First-principles data

With HSE06 ΔSCF on r2SCAN+rVV10 geometries, we obtain for an O atom (in CO2; bonded to C, and to Si of the surface) of reacted CO2 (turned into C2H3O2 (with CH3 from the slab, on Si)) on amorphous SiO2 with 4.1 Si-CH3 groups/nm² (coverage 0.69 per nm²) (remark: its lab check passed, but had no case like this; one small patch, and a learned potential made the glass; other products may be lower) a core-level O 1s binding energy (from the vacuum level of the adsorbate-free surface, calibrated to one measured line) of 537.91 eV and a core-level O 1s binding-energy shift (relative to the substrate's own line) of 0.64 eV. With PBEsol ΔSCF on r2SCAN+rVV10 geometries, we obtain for a surface O atom (bonded to 3 Hf, and to Mo of the adsorbate; 1.1 Å below the adsorbate-free surface's top heavy atom) beside intact adsorbed MoO2Cl2 on hydroxylated (-111) surface of monoclinic HfO2 with 2.3 terminal and 2.3 bridging OH groups per nm² (coverage 0.76 per nm²) (remark: its lab check passed, but had no case like this) a core-level O 1s binding energy (from the vacuum level of the adsorbate-free surface, calibrated to one measured line) of 535.62 eV and a core-level O 1s binding-energy shift (relative to the substrate's own line) of 0.27 eV.